Simulation summary

ZnBe4Te5 (space group I-4), (120) surface; r²SCAN+rVV10; ionization potential: 5.50 eV
(1 0 0)-oriented Sb4O4BrF3 surface (space group P-1); r²SCAN+rVV10; ionization potential: 7.41 eV
(11-20)-oriented GaGeCN surface (space group P3m1); DFT-r2SCAN; ionization potential: 5.51 eV
(1 1 0)-oriented FeSbO3 surface (space group Cmc21); r²SCAN+U; ionization potential: 6.05 eV
(3 1 0)-oriented ThOs4Sb12 surface (space group Im-3); DFT-r2SCAN; ionization potential: 4.40 eV
karrooite (magnesium dititanate), (0 2 3) face; DFT-r2SCAN; ionization potential: 7.13 eV
(0001)-oriented 2H-stannic sulfide surface; r²SCAN+rVV10; ionization potential: 7.08 eV [experimental value: SnS2 (P-3m1): ionisation energy 6.54 eV]
GaSi4As (space group P63mc), (11-20) surface; r²SCAN+rVV10; ionization potential: 5.20 eV
Tl6TeO12 (space group R-3), (0001) surface; DFT-r2SCAN; ionization potential: 7.08 eV
MgGaAlO4 (space group Imma), (001) surface; DFT-r2SCAN; ionization potential: 8.38 eV
(0001)-oriented InGeTe surface (space group R-3m); r²SCAN+rVV10; ionization potential: 5.35 eV
Ag2ZnGeS4 (space group P-42m), (110) surface; DFT-r2SCAN; ionization potential: 6.20 eV
(0 1 0)-oriented Sr2ZnAs2 surface (space group Ibam); r²SCAN+rVV10; ionization potential: 3.16 eV
(10-10)-oriented Tl2TiSi3O9 surface (space group P63/m); DFT-r2SCAN; ionization potential: 6.24 eV
bixbyite Al2O3 (space group Ia-3), (111) surface; DFT-r2SCAN; ionization potential: 7.12 eV
(0001)-oriented Co4Rh2O9 surface (space group P-3c1), no spin; DFT-r2SCAN; ionization potential: 5.17 eV
(2 0 -1)-oriented MgIn4Se7 surface (space group P21); DFT-r2SCAN; ionization potential: 5.76 eV
(1 0 1)-oriented SrCaAuSb surface (space group P4/nmm); DFT-r2SCAN; ionization potential: 3.27 eV
ScAs (space group P-6m2), (11-22) surface; DFT-r2SCAN; ionization potential: 4.53 eV
ZnAl3As3S (space group Pmn21), (010) surface; DFT-r2SCAN; ionization potential: 5.41 eV
(1 0 3)-oriented lanthanum oxytelluride surface (space group I4/mmm); DFT-r2SCAN; ionization potential: 3.63 eV
Ac2O3 (space group Cmcm), (021) surface; DFT-r2SCAN; ionization potential: 4.47 eV
(0 0 1)-oriented HgGa2O4 surface (space group Pnma); DFT-r2SCAN; ionization potential: 6.27 eV
(0 0 1)-oriented Ge4Se3S surface (space group P-1); r²SCAN+rVV10; ionization potential: 5.03 eV
Cs3InSb2 (space group C2/m), (101) surface; DFT-r2SCAN; ionization potential: 2.58 eV
(0 1 0)-oriented Ga7AsN8 surface (space group Cmc21); r²SCAN+rVV10; ionization potential: 5.66 eV
(1 0 0)-oriented Ba3SiO surface (space group I4/mcm); DFT-r2SCAN; ionization potential: 1.69 eV
(0 1 0)-oriented Li5NbO5 surface (space group C2/m); DFT-r2SCAN; ionization potential: 5.73 eV
NiTa2O6 (space group P42/mnm), (110) surface; r²SCAN+U; ionization potential: 7.43 eV
RbSc5Te8 (space group C2/m), (20-1) surface; DFT-r2SCAN; ionization potential: 4.22 eV
(0 0 1)-oriented CuAl3P2Se2 surface (space group P-4m2); r²SCAN+rVV10; ionization potential: 6.14 eV
(0 0 1)-oriented CsDySb2TeSe4 surface (space group Pnma); r²SCAN+rVV10 (remark: 4f levels left out); ionization potential: 5.16 eV